Simulation summary

ordered W0.5Mo0.5O3 (Pm, No. 6) | DFT-r2SCAN | theoretical smallest direct gap: 2.679 eV